r2SCAN predicts that RbPTeO₅ (P-1, No. 2) has a formation energy from the elements of -1.94 eV per atom. r2SCAN+rVV10 predicts that Rb₂BaUTe₄ (P2/m, No. 10) has a formation energy from the elements of -1.42 eV per atom. r2SCAN predicts that LuAlO₃ (P6₃/mmc, No. 194) has a formation energy from the elements of -3.53 eV per atom. r2SCAN gives Sc6MgPd5 (Immm) a formation energy from the elements of -0.75 eV per atom. r2SCAN predicts that Hf3V8In (R3m) has a formation energy from the elements of -0.01 eV per atom. r2SCAN+rVV10 gives LiCu₅Br₁₂ (C2/m, No. 12) a formation energy from the elements of -0.52 eV per atom. r2SCAN predicts that Sr₈Ga₂Al (C2/m, No. 12) has a formation energy from the elements of -0.21 eV per atom. r2SCAN+rVV10 predicts that BaRhBiAs (P4/nmm, No. 129) has a formation energy from the elements of -0.81 eV per atom. r2SCAN gives SrInAl (Pnma) a formation energy from the elements of -0.44 eV per atom. r2SCAN+U+rVV10 gives V₃Si₂O₅(OH)₄ (P31m, No. 157) a formation energy from the elements of -2.14 eV per atom. r2SCAN gives CaAlSi (I4₁md, No. 109) a formation energy from the elements of -0.43 eV per atom. r2SCAN gives ZnPuF₆ (Fm-3m, No. 225) a formation energy from the elements of -3.32 eV per atom.